DFT results

reaction Ru(cymene)(tmm)* → Ru(tmm)* + cymene* on Ru(0001), cymene: p-cymene, tmm: trimethylenemethane by RPBE//rev-vdW-DF2 (remark: this method puts whole depositions too far uphill) => energy change of the surface reaction, each species adsorbed on its own -2.10 eV
elementary step CHNH₂* + * → CNH₂* + H* on W(110) by r²SCAN+rVV10//rev-vdW-DF2 (remark: not checked against measurements) => energy change of the surface reaction, each species adsorbed on its own -0.71 eV
Cu₂O(100) surface bearing 5.6 bridging OH groups per nm², representing the native oxide of copper, reaction O-H* + Mo(NMe2)4 → O-Mo(NMe2)3* + HNMe2 (Mo(NMe2)4 = tetrakis(dimethylamido)molybdenum), in-plane cell area 1.43 nm² by rev-vdW-DF2//r²SCAN+rVV10 (remark: not checked against measurements) => E(adsorbed products) − E(separated reactants) -1.40 eV, reaction energy between isolated reactants and isolated products -1.03 eV, desorption energy of the gaseous by-product 0.36 eV
hydroxylated m-ZrO₂(1̄11) with 4.5 bridging OH/nm², reaction MoCl5 → MoCl4* + Cl* at a full inhibitor layer of (dimethylamino)trimethylsilane (bound by SiMe3(NMe2) + H* → SiC3H9* + C2H7N; 3.0 per nm²), less one molecule per cell,, in-plane cell area 1.33 nm² by rev-vdW-DF2//r²SCAN+rVV10 (remark: not checked against measurements; other bonds change too) => E(adsorbed products) − E(separated reactants) -1.57 eV